compound & space group & theory & net moment [μB/atom] \\
\hline
Rh$_{3}$Ga & Fm$\bar{3}$m, #225 & LAK & 0.67 \\